DFT results

DFT (r2SCAN) predicts that half-Heusler TiNiPb (#216) has a mean electron mass of 0.86 m_e.

DFT (r2SCAN) predicts that the Sr-Sn compound Sr3Sn2 (#96) has a field gradient Vzz (Sn) of 16.2 ×10²¹ V/m² and a field gradient's asymmetry (Sn) of 0.22.

DFT (r2SCAN) gives the Zr-Ti-Nb compound ZrTi2Nb (#123) an energy of formation of 0.0 eV/atom.

DFT (r2SCAN) predicts that the Ba-Sr-Sn compound Ba2Sr3Sn4 (#14) has a mean Bader charge (Ba) of 1.22 e, a mean Bader charge (Sr) of 1.32 e and a mean Bader charge (Sn) of -1.60 e.

r2SCAN shifted to the HSE06 gap gives La2Si2O7 (P1) a refractive index at long wavelengths of 1.80, an electronic permittivity of 3.24, a refractive index at 589 nm of 1.82, a birefringence at long wavelengths of 0.029, a birefringence at 589 nm of 0.030 and a Abbe number of 57. Measurements on La2Si2O7 (phase not stated) find a refractive index of 1.762 (at 589 nm, greatest principal value).

DFT (r2SCAN) gives the La-Cu-Au compound La2CuAu2 (#12) a unscreened plasma energy of free electrons of 3.33 eV, a least unscreened plasma energy over polarisations of 2.89 eV, a lowest plasmon of 11.52 eV, a plasmonic quality −ε1/ε2 at 633 nm of 0.75, a sunlight absorbed by an opaque piece of 37 % and a daylight through a 10 nm film of 41 %.

hybrid DFT (HSE06) predicts that the strontium manganese indium bromide SrMnInBr5 (#15) has a sizes of the largest moments within atomic spheres (Mn) of 4.44 μB.

r2SCAN+U predicts that strontium cobalt tungstate (#12) has a distance to the next valence band of its spin of 0.05 eV.

r2SCAN+rVV10 predicts that the bismuth copper telluride BiCuTe2 (#62) has an electron density of states mass of 0.90 m_e, an effective density of conduction states at 300 K of 2.1e+19 per cm³, a distance to the next conduction band of 0.00 eV, a hole mass of 0.92 m_e, a hole density of states mass of 1.8 m_e and an effective density of valence states at 300 K of 5.9e+19 per cm³.

DFT (r2SCAN) gives SrNiSnAs (Cmcm) a nearest neighbours (Ni–As) of 2.29 Å, a nearest neighbours (Ni–Sn) of 2.61 Å and a nearest neighbours (Sr–As) of 3.29 Å.

r2SCAN+U gives Na3Cr(AsO4)(CO3) (#11) an electrons per atom (filled shells, As 4p) of 1.2, a band centre from the valence band top (filled shells, As 4p) of -7.25 eV, an electrons per atom (filled shells, O 2p) of 5.0 and a band centre from the valence band top (filled shells, O 2p) of -5.16 eV.

DFT (r2SCAN) gives La2Zn3InAl4 (P-4m2) an interband ε2 (3 eV) of 18 and an interband ε2 (5 eV) of 7.7.

DFT (r2SCAN) gives the scandium magnesium iridium germanide Sc3Mg3IrGe2 (#189) a bulk modulus of 87 GPa.

DFT (r2SCAN) predicts that the scandium nickel arsenide Sc6Ni2As (#71) has a states at the Fermi level of 0.82 per eV per atom.

r2SCAN+U predicts that the sodium neptunium tin oxide Na2NpSnO6 (#14) has an energy above hull of 33 meV/atom and a density of 6.51 g/cm³.

DFT (r2SCAN) predicts that the Sc-Fe-Ga compound Sc3Fe7Ga2 (#166) has an elastic constant (C11) of 218 GPa, an elastic constant (C12) of 61.0 GPa, an elastic constant (C13) of 54.4 GPa, an elastic constant (C33) of 237 GPa, an elastic constant (C44) of 69.0 GPa and an elastic constant (C14) of 7.1 GPa.